Ba2TiSnO6 [Fm-3m, no. 225] was studied in r²SCAN, where its magnetic moment equals 0.0 μB per atom.

LiBaCdInSe4 [I-4, no. 82] was studied in r²SCAN, where its magnetic moment equals 0.0 μB per atom.

La3Zn3Ge2SbO14 [P321] was studied in r²SCAN, where its magnetic moment equals 0.0 μB per atom.

CsScTe2 [P-3m1, no. 164] was studied in r²SCAN+rVV10, where its magnetic moment equals 0.0 μB per atom.

TiRu4Si3 [Im-3m, no. 229] was studied in r²SCAN, where its magnetic moment equals 0.0 μB per atom.

ZnV2TeO8 [P21/c, no. 14] was studied in r²SCAN+U, where its magnetic moment equals 0.0 μB per atom.

Within r²SCAN+rVV10, CuAl2PN4 [Pmn21] is found to have a magnetic moment of 0.0 μB per atom.

Within r²SCAN, NiVO3 [P-1, no. 2] is found to have a magnetic moment of 0.0 μB per atom.

Within r²SCAN, Zn8Se7S [F-43m, no. 216] is found to have a magnetic moment of 0.0 μB per atom.

In2Ti4O9 [P-1, no. 2] was studied in r²SCAN+rVV10, where its magnetic moment equals 0.0 μB per atom.

Within r²SCAN+rVV10, BaCaSi [P-62m, no. 189] is found to have a magnetic moment of 0.0 μB per atom.

Nd4TeSe5 [P21/m, no. 11] was studied in r²SCAN+rVV10 (remark: 4f moments left out), where its magnetic moment equals 0.0 μB per atom.

Within r²SCAN, Sr7CuPd8F48 [P-1, no. 2] (remark: the magnetic order is undecided) is found to have a magnetic moment of 0.0 μB per atom.

Na2ThBr4Cl2 [P42/mnm, no. 136] was studied in r²SCAN, where its magnetic moment equals 0.0 μB per atom.

Within r²SCAN+rVV10, K4Li2CaSiAs4 [I-42m, no. 121] is found to have a magnetic moment of 0.0 μB per atom.

Ruddlesden–Popper KLaTiO4 was studied in HSE06, where its magnetic moment equals 0.0 μB per atom.